Within PBEsol, a RuNb2Te4(110) slab in C2/m (film thickness 10.6 Å) is found to have an E_vac − EF of 4.52 eV.
an Ag4PdCa5(110) slab in P4/mmm (film thickness 7.6 Å) was studied in HSE06, where its calculated energy band gap equals 0.00 eV.
SiGe in P21/m was studied in r2SCAN, where its unit-cell edge length a equals 5.548 Å, its b lattice parameter equals 3.923 Å and its lattice parameter c equals 7.843 Å.
Within r2SCAN, neutral Ag on the Cu site in Cu2AgPd3 in P4/mmm (24-atom simulation cell) is found to have an electronic density of states near the Fermi level (within about 0.4 eV) of 0.907 states/eV per atom.
a pyrite palladium pernitride(110) slab (film thickness 3.4 Å) was studied in HSE06, where its calculated energy band gap equals 0.31 eV.
Neutral Li on the As site in BaLi2As2 in I4/mmm (supercell size: 45 atoms, reference: pure elements) was studied in r2SCAN, where its E_form equals 2.10 eV.
Substitutional Cd on the Zn site (site 1 of 3) in Sn3Zn3Cu6S8Se4 in Cm (substitution level 1/6) was studied in PBEsol, where its energy of substitution equals 0.38 eV.
Within PBEsol, pseudo-hollandite Cr5TlSe8 (remark: doubtful: it relaxed to a cell whose proportions differ from the given one's by over 8%) is found to have a calculated E_gap (HOMO-LUMO) of 0.000 eV.
Within LDA, Pd substituting for Ag (site 3 of 3) in Ag3Cu3Al in R3m (1 in 12) is found to have an electronic density of states near the Fermi level (within about 0.4 eV) of 0.284 states/eV per atom.
a Sn5S6(110) slab in C2/m (film thickness 11.8 Å) was studied in PBEsol+D3(BJ) (remark: doubtful: it includes the strain energy of another functional's geometry), where its surface energy σ equals 0.34 J/m2.
A neutral Mg-site vacancy in Sn2YMg in P4/mmm (supercell size: 32 atoms, reference: pure elements) was studied in MACE-MPA-0 (machine-learned potential), where its E_form equals 0.52 eV.
Within N12, a neutral Sc-on-Ni antisite in ScNiAlO4 in Imma (28-atom cell) (remark: not the ground state) is found to have a M_tot per cell of 4.996 μ_B and a maximum site-projected spin moment of 1.411 μ_B.